Computed values

[hybrid DFT (HSE06)] N on O's site with added H near the interface of amorphous HfO2 on amorphous InGaZn4O7, 6.7 Å into the amorphous InGaZn4O7 from interface 1 (remark: one site in one model; the glass itself may hold the carrier; the passivant doesn't stay bonded at the defect; includes a wider rearrangement of the stack; an unsure charge correction; its depth differs with its charge; this method missed its lab check): (+6/0) charge transition level above the VBM of amorphous InGaZn4O7 = 1.83 eV